Calculated properties

Task: estimate the DFT-PBE result for Ag_Mg in rhombohedral MgB2TiO6 [R-3, rhombohedral] (sublattice concentration 1/4).
Answer: net spin moment of the cell 1 μB and largest spin moment on one atom 0.442 μB

Task: estimate the MACE-MPA-0 (machine-learned potential) result for the trigonal Mo2W(10-10) surface [P-3m1, trigonal] (film thickness 11.5 Å).
Answer: surface energy 3.12 J/m2

Q: What does rVV10 give for trigonal ZnBeSe2 [P3m1, trigonal]?
A: The calculated widest gap near the Fermi level is 2.162 eV and the calculated gap between filled and empty levels is 2.162 eV.

Task: estimate the DFT-r2SCAN result for cubic In4CdZnS8 [F-43m, cubic].
Answer: hole mass (harmonic mean over directions) 0.983 m_e and energy of mixing from ZnIn2S4 and CdIn2S4 in the Fd-3m structure 7.429 meV/atom

Task: estimate the HSE03 result for the trigonal SnGe2SSe2(11-20) surface [P3m1, trigonal] (film thickness 7.9 Å).
Answer: electron affinity 3.85 eV

Q: What does HSE06@PBE give for the cubic ZnSe(110) surface (film thickness 12.0 Å)?
A: The calculated band gap is 2.68 eV.
Experiment gives bulk ZnSe (F-43m) a band gap of 2.7 eV (bulk).

Q: What does DFT (LDA) give for the (10-10) surface of RhCo2 [P-3m1] (11.3 Å film)?
A: The net magnetic moment is 1.31 μB/atom.

Q: What does DFT-PBE give for ScBiSb2Se3Te3 [Pm]?
A: The mean distance from Bi to its 6 nearest neighbours is 3.079 Å and the mean distance from Sc to its 6 nearest neighbours is 2.872 Å.

Task: estimate the r²SCAN+D3(BJ) result for the ZnGeO3 ilmenite(11-20) surface (film thickness 5.0 Å).
Answer: calculated smallest direct gap 2.672 eV

Q: What does PET-OMat-S (machine-learned potential) give for the monoclinic AlZnIr4B4(110) surface [C2/m, monoclinic] (film thickness 11.3 Å)?
A: The surface energy is 1.82 J/m2.

Task: estimate the DFT-r2SCAN result for As_N (next to 1 Al, 1 Ga and 2 In) in monoclinic Al3Ga2InN6 [Pm, monoclinic] (sublattice concentration 1/12).
Answer: lattice constant a 5.661 Å, lattice constant b 3.241 Å, lattice constant c 8.027 Å, mean distance from the doped site to its 4 nearest neighbours 2.292 Å and change in volume per atom 6.606 %

Q: What does DFT-PBEsol give for the (100) surface of ZrTiSi2 [Pmn21] (7.5 Å film)?
A: The density of states within about 0.2 eV of the Fermi level is 0.579 states/eV per atom.

Q: What does EAM (force field) give for monoclinic Mo2WTa2 [C2/m, monoclinic]?
A: The bulk modulus is 245 GPa.

Task: estimate the optB86b-vdW result for the monoclinic TiHfSi2(010) surface [P2_1/m, monoclinic] (film thickness 7.4 Å).
Answer: calculated band gap 0.00 eV

Task: estimate the DFT-PBEsol result for W_Al (site 3 of 3) in rhombohedral GaAl3O6 [R3, rhombohedral] (sublattice concentration 1/12).
Answer: lattice constant a 4.879 Å, lattice constant c 13.20 Å, mean distance from the doped site to its 6 nearest neighbours 2.073 Å and change in volume per atom 2.588 %

Task: estimate the r²SCAN+D4 result for a (110) thin film of CsI (thickness: approx. 11 Å).
Answer: electron affinity 1.28 eV

Q: What does RPBE give for the orthorhombic PtSi(100) surface (film thickness 11.3 Å)?
A: The work function is 4.97 eV.
In the lab, PtSi (Pnma) shows a work function of 5.4 eV (approximate mid-value of reported values).

Task: estimate the DFT-PBEsol result for monoclinic Mg3PbSn2Se6 [C2/m, monoclinic] (remark: doubtful: it includes the strain energy of another functional's geometry).
Answer: formation energy -0.81 eV/atom

Q: What does PET-MAD-S 1.6 (machine-learned potential) give for Cu_Cd (next to 1 S and 3 Se) in trigonal Zn4Cd2S5Se [P3m1, trigonal] (sublattice concentration 1/6)?
A: The substitution energy is 0.97 eV.

Q: What does PBE0 give for tetragonal NbTe4 [P4/mcc, tetragonal]?
A: The calculated band gap is 0.00 eV.
As measured, it has a band gap of 0 eV (metallic, no gap).

Q: What does PW91 give for SnGeSi4 [Imm2]?
A: The hole mass (harmonic mean over directions) is 0.145 m_e.

Q: What does DFT-r2SCAN give for the (11-20) surface of K2PtC2 [P-3m1] (5.2 Å film)?
A: The surface energy is 0.32 J/m2.

Q: What does DFT-HSE06 give for a two-dimensional (2D) nanosheet of rhombohedral BiSbSeTe2 [R3m, rhombohedral] (N = 3 layers) (remark: doubtful)?
A: The ionization energy is 5.20 eV.

Task: estimate the HSE06@PBE result for a neutral F interstitial in GeSi3O8 [C2] (24-atom cell).
Answer: calculated widest gap near the Fermi level 4.032 eV, calculated gap between filled and empty levels 2.676 eV, net spin moment of the cell 1 μB and largest spin moment on one atom 0.386 μB

Q: What does DFT-PBEsol give for tetragonal GeSi5N8 [I-4, tetragonal]?
A: The lattice constant a is 6.500 Å and the lattice constant c is 6.547 Å.

Task: estimate the DFT-PBEsol result for the monoclinic Zn3MgO4(010) surface [Cm, monoclinic] (film thickness 4.9 Å).
Answer: mean distance to the nearest neighbour 1.897 Å, distance between the film's outermost nuclei 3.286 Å and shortest distance between two atoms 1.858 Å

Task: estimate the optB88-vdW result for SnSiS2Se2 [Pm] (remark: doubtful: it includes the strain energy of another functional's geometry).
Answer: formation energy -0.40 eV/atom

Task: estimate the DFT-PBEsol result for the (100) surface of WMoSi4 [C2/m] (3.9 Å film).
Answer: work function 4.47 eV

Task: estimate the DFT-PBE result for Vac_P^× (site 3 of 3) in tetragonal Sn2PbZn3P6 [P-4m2, tetragonal] (24-atom supercell, referenced to the pure elements).
Answer: formation energy 0.55 eV

Q: What does MS2 give for Ru [Cmcm]?
A: The density of states within about 0.4 eV of the Fermi level is 0.787 states/eV per atom.

Q: What does DFT-r2SCAN give for hexagonal FeMnSb [P-62m, hexagonal]?
A: The formation energy is 0.14 eV/atom.

Task: estimate the DFT-PBE result for the (100) surface of PbCdSe2 [Pmn21] (4.0 Å film).
Answer: electron affinity 4.12 eV